| Formula | Symmetry | Case | Method | Remark | Result |
|---|---|---|---|---|---|
| gas-phase reaction SiHBr3 → SiBr3 + H | - | - | ωB97M(2)//PBE0-D3(BJ) | - | BDE at 298 K 372.3 kJ mol⁻¹ |
| amorphous multicomponent oxide with In, Ga and Zn cations in a mole ratio of 2:1:3 | - | In atom (neighbours O at 2.09, 2.20, 2.21, 2.21, 2.25 and 2.27 Å; nearest metal Zn at 3.03 Å; 3.64 Å from the defect) at an O vacancy (charge +1; the missing O was bonded to 2 In and 2 Zn; nearest metals Zn at 2.0 Å, In at 2.0 Å, In at 2.4 Å, Zn at 2.8 Å and In at 3.4 Å) | LAK on r2SCAN geometries | not checked against measurements; a learned potential made the glass; it may ionize in a larger cell; the isotropic part lacks core polarization; this form is never the stable one in HSE06 | ¹¹⁵In Fermi contact hyperfine coupling 93.0 MHz; smallest-magnitude principal value of the ¹¹⁵In hyperfine tensor 92.0 MHz; middle eigenvalue of the In-115 hyperfine matrix (ordered by magnitude) 93.0 MHz; largest-magnitude principal value of the ¹¹⁵In hyperfine tensor 94.0 MHz |
| hydrogen–antimony neutral-atom pair in isolation | - | lowest electronic state found, spin-unrestricted | scalar-relativistic r2SCAN | - | ⟨S²⟩(R = 0.25 Å) 2.01; ⟨S²⟩(R = 0.3 Å) 2.01; ⟨S²⟩(R = 0.35 Å) 2.01; ⟨S²⟩(R = 0.4 Å) 2.01; ⟨S²⟩(R = 0.45 Å) 2.01; ⟨S²⟩(R = 0.5 Å) 2.01 |
| 4H-SiC | - | substitutional Pt impurity at the Si site (Pt_Si), 4H polytype, hexagonal (h) Si site, charge +2, no free-carrier scattering, 1e20 defects/cm³, averaged over directions | r2SCAN + T-matrix and Boltzmann transport | this method missed its lab check on dopants that give free carriers; the defect's scattering is probably a little low | lattice thermal conductivity (LTC) at T = 200 K 180 W/(m·K); lattice thermal conductivity (LTC) at T = 400 K 110 W/(m·K); lattice thermal conductivity (LTC) at T = 600 K 81.6 W/(m·K) |
| dissociative attachment of a free electron to an isolated BiF molecule producing Bi and F⁻ | - | - | ωB97M-V//ωB97X-D3(BJ) | not checked against measurements | minimum energy thermochemically required for the reaction at 0 K 0.62 eV |
| WCl6(ads) on Si-terminated t-WSi2(112) (W precoverage = 18.5 nm⁻²) | - | 1.24 nm² cell | rev-vdW-DF2 | an adsorbed state may be short-lived; it may split as it lands; the layer is metastable | d_min(W_ads-W_surf) 3.39 Å; shortest Cl–W bond length between adsorbate and surface 2.33 Å; longest W-Cl bond length in the adsorbate 2.61 Å |
| β-Ga2O3:Nb (C2/m) with [Nb] = 3.2×10²¹ cm⁻³ (8.33% of the Ga sites) | - | periodic array of neutral dopants, site beside 6 O, at the undoped r2SCAN lattice, site symmetry m, no spin-orbit coupling | HSE06 on r2SCAN geometries | not checked against measurements | calculated mean energy of the lowest majority-spin impurity band in the gap (above the valence band edge) 3.82 eV; calculated bottom of the lowest majority-spin impurity band in the gap (above the valence band edge) 3.66 eV; calculated top of the lowest majority-spin impurity band in the gap (above the valence band edge) 3.90 eV; occupancy of the lowest majority-spin impurity band in the band gap 100 %; share on Nb of the lowest majority-spin impurity band in the gap 82 %; share on Nb's neighbors of the lowest majority-spin impurity band in the gap 9 % |
| unsupported (100) nanosheet comprising 6 cationic layers of orthorhombic Pbcn-HfO2 | - | indexed on a 4.9 × 5.7 × 5.2 Å cell, with 1 H2O taken up on each face per 30 Å² cell | PBEsol on r2SCAN+rVV10 geometries | the same calculation in r2SCAN+rVV10 missed its lab check | γ_surf (mean of both faces, relative to the crystal and free H2O at 0 K) 0.85 J/m²; E_ads per H2O on the clean slab (negative if exothermic) -1.996 eV |
| polar orthorhombic (Pca21) ZrO2 with Ba on 3.12% of the cation sites and Ta on 6.25% of the cation sites | - | stress-free, one quasi-random Zr29Ta2BaO64 cell | GGA-PBEsol | - | ⟨ε^S⟩, static relative permittivity 27.9; ε_a at fixed strain (static, long axis) 24.1; ε_22^S (static) 31.2; static relative permittivity ε_r along the polar c-axis at constant strain 28.3 |
| Ga1 In1 O4 Zn1 | #10 | Sn–F complex (Sn_Ga–F_i), Ga and Zn ordered in rows, charge +1, spin 1/2, about Cs symmetry, nucleus: Ga with 4 O at 1.81 to 1.86 Å, 1.81 Å from the atom with the most spin | DD-PBE0 on HSE06 geometries | - | ⁶⁹Ga quadrupolar coupling constant C_Q 17.4 MHz; local spin population from Voronoi analysis -0.010 electrons |
| the reaction CH3CHC* → CH2CHC* + H* on Al-terminated γ-TiAl(110) | - | - | r2SCAN+rVV10//rev-vdW-DF2 | not checked against measurements; the slab's lower magnetic state isn't used | reaction energy E_rxn, non-interacting separate adsorbates -0.06 eV |
| Ti_Te defect in a free-standing 2H-MoTe2 monolayer | - | - | HSE | such sites, shapes and spins missed their lab check | d(Ti–Mo) to the nearest neighbour at q = -1 2.55 Å; Bader charge of the Ti atom in charge state -1 1.17 e |